{"compound": "an O vacancy holding one H in amorphous Al-Sn-Zn oxide (Al:Sn:Zn = 1:2:4)", "system": "charge -1, with H bonded to Zn at 1.76 Å, Sn at 1.89 Å, and 2.53 Å from the nearest O", "method": "r²SCAN", "remark": "a learned potential made the glass; this method's wavenumbers just missed their lab check", "wavenumber of the stiffest harmonic H mode [1/cm]": 1300, "Bader charge of the hydrogen atom [e]": -0.45}
{"compound": "interstitial H in amorphous In-Sn-Zn-O with an In:Sn:Zn atomic ratio of 3:1:2", "system": "charge -1, with H bonded to Sn at 1.80 Å, In at 2.07 Å, and 2.47 Å from the nearest O", "method": "r²SCAN", "remark": "a learned potential made the glass; this method's wavenumbers just missed their lab check", "wavenumber of the stiffest harmonic H mode [1/cm]": 1571, "Bader charge of the hydrogen atom [e]": -0.42}
{"compound": "O vacancy capturing one H in amorphous Ga-Zn-O (Ga:Zn = 2:1)", "system": "charge -1, with H bonded to Ga at 1.69 Å, Zn at 2.02 Å, Ga at 2.10 Å, and 2.43 Å from the nearest O", "method": "r²SCAN", "remark": "a learned potential made the glass; this method's wavenumbers just missed their lab check", "wavenumber of the stiffest harmonic H mode [1/cm]": 1392, "Bader charge of the hydrogen atom [e]": -0.50}
{"compound": "interstitial H in amorphous In-Sn oxide (In:Sn = 1:1)", "system": "charge -1, with H bonded to Sn at 1.83 Å, In at 2.05 Å, and 2.57 Å from the nearest O", "method": "r²SCAN", "remark": "a learned potential made the glass; this method's wavenumbers just missed their lab check", "wavenumber of the stiffest harmonic H mode [1/cm]": 1568, "Bader charge of the hydrogen atom [e]": -0.44}
{"compound": "interstitial H in amorphous In-Si-Zn-O with an In:Si:Zn atomic ratio of 3:1:2", "system": "charge -1, with H bonded to In at 1.99 Å, In at 2.01 Å, and 2.43 Å from the nearest O", "method": "r²SCAN", "remark": "a learned potential made the glass; this method's wavenumbers just missed their lab check", "wavenumber of the stiffest harmonic H mode [1/cm]": 1203, "Bader charge of the hydrogen atom [e]": -0.47}
{"compound": "one H atom captured in an O vacancy in a-InGaMgO_x (In:Ga:Mg = 1:1:1)", "system": "charge +1, with H bonded to In at 1.80 Å, In at 2.40 Å, and 2.81 Å from the nearest O", "method": "r²SCAN", "remark": "a learned potential made the glass; this method's wavenumbers just missed their lab check", "wavenumber of the stiffest harmonic H mode [1/cm]": 1498, "Bader charge of the hydrogen atom [e]": -0.46}
{"compound": "interstitial H in amorphous In-W-Zn-O with an In:W:Zn atomic ratio of 3:1:2", "system": "charge -1, with H bonded to Zn at 1.60 Å, Zn at 1.79 Å, and 2.42 Å from the nearest O", "method": "r²SCAN", "remark": "a learned potential made the glass; this method's wavenumbers just missed their lab check", "wavenumber of the stiffest harmonic H mode [1/cm]": 1618, "Bader charge of the hydrogen atom [e]": -0.38}
{"compound": "interstitial H atom in amorphous InGaSnZnO of composition In:Ga:Sn:Zn = 2:1:1:2", "system": "charge -1, with H bonded to Sn at 1.75 Å, In at 2.35 Å, and 2.59 Å from the nearest O", "method": "r²SCAN", "remark": "a learned potential made the glass; this method's wavenumbers just missed their lab check", "wavenumber of the stiffest harmonic H mode [1/cm]": 1746, "Bader charge of the hydrogen atom [e]": -0.40}
{"compound": "one H atom captured in an O vacancy in a-GaSnZnO_x (Ga:Sn:Zn = 1:2:4)", "system": "charge +1, with H bonded to Ga at 1.63 Å, Sn at 2.07 Å, and 2.73 Å from the nearest O", "method": "r²SCAN", "remark": "a learned potential made the glass; this method's wavenumbers just missed their lab check", "wavenumber of the stiffest harmonic H mode [1/cm]": 1587, "Bader charge of the hydrogen atom [e]": -0.43}
{"compound": "O vacancy capturing one H in amorphous In-Ga-O (In:Ga = 1:2)", "system": "charge -1, with H bonded to Ga at 1.72 Å, Ga at 1.75 Å, and 2.48 Å from the nearest O", "method": "r²SCAN", "remark": "a learned potential made the glass; this method's wavenumbers just missed their lab check", "wavenumber of the stiffest harmonic H mode [1/cm]": 1614, "Bader charge of the hydrogen atom [e]": -0.50}
{"compound": "H at an interstitial site in amorphous In-W oxide (In:W = 5:1 at. ratio)", "system": "charge -1, with H bonded to In at 1.71 Å, and 2.41 Å from the nearest O", "method": "r²SCAN", "remark": "a learned potential made the glass; this method's wavenumbers just missed their lab check", "wavenumber of the stiffest harmonic H mode [1/cm]": 1875, "Bader charge of the hydrogen atom [e]": -0.30}
{"compound": "H at an interstitial site in amorphous Sn-Zn oxide (Sn:Zn = 1:2 at. ratio)", "system": "charge -1, with H bonded to Zn at 1.69 Å, Sn at 1.91 Å, and 2.37 Å from the nearest O", "method": "r²SCAN", "remark": "a learned potential made the glass; this method's wavenumbers just missed their lab check", "wavenumber of the stiffest harmonic H mode [1/cm]": 1495, "Bader charge of the hydrogen atom [e]": -0.44}
{"compound": "one H atom captured in an O vacancy in a-InMgZnO_x (In:Mg:Zn = 3:1:2)", "system": "charge +1, with H bonded to Zn at 1.66 Å, In at 2.32 Å, and 2.87 Å from the nearest O", "method": "r²SCAN", "remark": "a learned potential made the glass; this method's wavenumbers just missed their lab check", "wavenumber of the stiffest harmonic H mode [1/cm]": 1329, "Bader charge of the hydrogen atom [e]": -0.49}
{"compound": "singly H-occupied O vacancy in amorphous In2O3 (150-atom supercells)", "system": "charge -1, with H bonded to In at 1.85 Å, In at 2.23 Å, and 2.67 Å from the nearest O", "method": "r²SCAN", "remark": "a learned potential made the glass; this method's wavenumbers just missed their lab check", "wavenumber of the stiffest harmonic H mode [1/cm]": 1347, "Bader charge of the hydrogen atom [e]": -0.47}
{"compound": "interstitial H in amorphous In-Hf-Zn oxide (In:Hf:Zn = 3:1:2)", "system": "charge -1, with H bonded to Zn at 1.96 Å, Hf at 2.05 Å, Hf at 2.15 Å, In at 2.37 Å, and 2.29 Å from the nearest O", "method": "r²SCAN", "remark": "a learned potential made the glass; this method's wavenumbers just missed their lab check", "wavenumber of the stiffest harmonic H mode [1/cm]": 1345, "Bader charge of the hydrogen atom [e]": -0.59}
{"compound": "an O vacancy holding one H in amorphous In-Sb oxide (In:Sb = 5:1)", "system": "charge -1, with H bonded to In at 1.79 Å, In at 1.89 Å, and 2.44 Å from the nearest O", "method": "r²SCAN", "remark": "a learned potential made the glass; this method's wavenumbers just missed their lab check", "wavenumber of the stiffest harmonic H mode [1/cm]": 1707, "Bader charge of the hydrogen atom [e]": -0.45}
{"compound": "one H atom captured in an O vacancy in a-InSnZnO_x (In:Sn:Zn = 4:1:1)", "system": "charge +1, with H bonded to In at 1.91 Å, Sn at 1.96 Å, and 2.28 Å from the nearest O", "method": "r²SCAN", "remark": "a learned potential made the glass; this method's wavenumbers just missed their lab check", "wavenumber of the stiffest harmonic H mode [1/cm]": 1400, "Bader charge of the hydrogen atom [e]": -0.46}